First-principles data

PBEsol predicts that a lone V ad-atom on Rh(110) (remark: the same calculation in r2SCAN+rVV10 missed its lab check on metal adatoms; functionals disagree on its spin; one such structure, met by chance) has an adsorption energy from the free atom, once it has entered or rearranged the surface of -6.811 eV.
r2SCAN+rVV10 predicts that a single adatom of W on Mo(110) with one quarter of its top-layer sites taken by Ag (remark: this method missed its lab check on metal adatoms; the added element's arrangement is assumed; one such structure, met by chance) has an adsorption energy from the free atom, once it has entered or rearranged the surface of -8.925 eV.
PBEsol predicts that an individual Mn atom on the (0001) surface of Hf (remark: the same calculation in r2SCAN+rVV10 missed its lab check on metal adatoms; one such structure, met by chance) has an adsorption energy from the free atom, once it has entered or rearranged the surface of -3.977 eV.
r2SCAN+rVV10 predicts that an individual Ir atom on the (0001) surface of Mg (remark: this method missed its lab check on metal adatoms; one such structure, met by chance) has an adsorption energy from the free atom, once it has entered or rearranged the surface of -7.833 eV.
r2SCAN+rVV10 gives a single Pt adatom at a triangular-microfacet step edge (B step) on the (111) face of Al (remark: this method missed its lab check on metal adatoms; one such structure, met by chance) an adsorption energy from the free atom, once it has entered or rearranged the surface of -7.851 eV.
r2SCAN+rVV10 gives one Ti adatom on the Au(111) surface biaxially compressed by 3% (remark: this method missed its lab check on metal adatoms; probably depends on the cell's size; one such structure, met by chance) an adsorption energy from the free atom, once it has entered or rearranged the surface of -4.952 eV.